First-principles data

1. gas-phase ion-pair formation e⁻ + HCOOMe → CH2OCHO⁺ + H⁻ + e⁻, parent molecule: methyl formate: ωB97M-V//ωB97X-D3(BJ) (remark: not checked against measurements) minimum energy thermochemically required for the reaction at 0 K 11.19 eV
2. gas-phase reaction Se(NEt2)2 + H2O → Se(NEt2)(OH) + HNEt2: ωB97M-V//PBE0-D3(BJ) (remark: not checked against measurements) ΔH_rxn at 298 K 19.6 kJ/mol, ΔG (298 K, 1 bar) 7 kJ/mol, ΔG (500 K, 1 bar) -2 kJ/mol, ΔG (700 K, 1 bar) -11 kJ/mol
3. SiHF* → SiF* + H* on the Si-terminated TaSi₂(101̄2) surface: harmonic transition-state theory on r²SCAN+rVV10//rev-vdW-DF2 (remark: the same calculation in rev-vdW-DF2 missed its lab check on barriers; the surface itself rearranges) 200 °C forward rate constant, log10(k/s⁻¹) 12.6, 300 °C forward rate constant, log10(k/s⁻¹) 12.7, 400 °C forward rate constant, log10(k/s⁻¹) 12.8
4. SiH2(NHtBu)2 adsorbed on Mo(110), with half a layer of O in threefold hollows (2×1), molecular adsorption, coverage 0.55 nm⁻²: r²SCAN+rVV10 (remark: at best metastable, as a reacted form is lower in r2SCAN+rVV10) total Bader charge summed over the adsorbate atoms, net of nuclear charge 0.18 e, Φ(with adsorbate) − Φ(without adsorbate) -0.95 eV
5. gas-phase dissociation WOCl4(C2H4)⁺ (rearranged) → WOCl4 + C2H4⁺: ωB97M-V//ωB97X-D3(BJ) (remark: not checked against measurements) ΔE of dissociation at 0 K 1.07 eV
6. amorphous Ga-Zn mixed oxide with a molar Ga-to-Zn ratio of 1:2, Ga atom (bonded to 4 O; 2.88 Å from the defect) at interstitial H (charge -1; as H on metal; nearest metals Zn at 1.6 Å, Zn at 1.8 Å, Ga at 2.8 Å, Ga at 2.9 Å and Ga at 3.1 Å): LAK on r²SCAN geometries (remark: such values missed their lab check; a learned potential made the glass; usually not the lowest form at this charge) ⁷¹Ga C_Q -10.2 MHz
7. bare m-WO₃(001) surface, ordered monolayer of the thiol C10H5F17S (R-SH → RS* + H*, R = 1H,1H,2H,2H-perfluorodecyl, H* on a surface anion), surface density 1.84 molecules per nm², 1 in each cell: rev-vdW-DF2 (remark: this kind of calculation missed its lab check; such changes were mostly too negative; protons moved, so the layer isn't quite the equation's product) change in work function after coating, taken as the vacuum-level step with band bending neglected -0.51 eV
8. a free-standing (-111) film of 6 cation layers cut from monoclinic (P21/c) HfO2, 2×1 cell, bare, doped with 2 Al for Hf and 1 O vacancy per 87 Å² cell, dopants in the outermost cation layer: one-shot HSE06 on r²SCAN+rVV10 orbitals and geometries (remark: the same calculation in r2SCAN+rVV10 missed its lab check) segregation energy E_seg relative to the slab centre (negative = favourable) -0.829 eV per Al